When NiAs-type AuSn (uniaxial [0001] strain of -0.75%) is calculated with DFT (PBEsol), the density of states within about 0.2 eV of the Fermi energy is 0.328 states/eV per atom, the average electron speed at the Fermi level is 11.54 10⁵ m/s, the elastic strain energy is 0.549 meV atom⁻¹ and the tension-positive uniaxial stress is -1.091 GPa.
We ran r2SCAN meta-GGA on WPtNi2Al4 (space group R3m) and found that its density of states within about 0.2 eV of the Fermi energy is 0.519 states/eV per atom.